Calculations on ordered In₀.₆Al₀.₄P₀.₆Sb₀.₄ (R3m) with HISS yield a calculated minimum direct energy gap of 0.558 eV and a hole effective mass (harmonic mean over directions) of 0.210 m_0.

Calculations on Ru2Ti2CN (Pm) with HSE06 yield a calculated electronic band gap of 0.00 eV.

Calculations on CsNa2TlCl4 (P2/m) with PBEsol yield a calculated electronic band gap of 3.50 eV.

Calculations on MgCN2 (I-42d) with r2SCAN yield a mean atomic volume of 13.8 Å3/atom.

With PET-OMAD-S (machine-learned potential), we obtain for YAu₂Si₂ (I4/mmm) a mean atomic volume of 18.0 Å3/atom.

With mBEEF, we obtain for ordered BaMg₀.₅Cd₀.₅Pt₂In (C222) a near-Fermi-level density of states (DOS, window half-width ≈ 0.4 eV) of 0.472 states/eV per atom.

With r2SCAN, we obtain for Ba3ZnO4 (R-3c) an average electronic part of the relative permittivity of 3.976, a n∞ (orientational average) of 1.994 and a Δn (ne − no) of -0.037.

Calculations on LiNO2 (Imm2) with PBEsol yield a ΔEf of -0.99 eV atom⁻¹. Measurements on LiNO2 (phase not stated) find a formation enthalpy of -89 kcal/mol (298 K).

With SCAN, we obtain for ordered Ga₀.₆Al₀.₄As₀.₂Sb₀.₈ (R3m) (-2.4% uniaxial strain along [0001]) a near-Fermi-level density of states (DOS, window half-width ≈ 0.2 eV) of 0.045 states/eV per atom.

With SevenNet-0 (machine-learned potential), we obtain for TaRu₅Si₄ (P4/mmm) (+1.5% biaxial strain in the (110) plane) an E_strained − E_unstrained of 4.906 meV atom⁻¹ and a mean in-plane stress (negative in compression) of 3.781 GPa.

With r2SCAN, we obtain for Zr₃Ge₃Ta₂C₂ (Fmmm) (remark: doubtful: the cell and its end members may not have kept one structure) an energy relative to the composition-weighted average of Zr₃TaC and Ge₃TaC in their Pm-3m forms of -133.0 meV atom⁻¹.

With r2SCAN, we obtain for MnFeSi8 (Cmmm) a ΔEf of -0.01 eV atom⁻¹.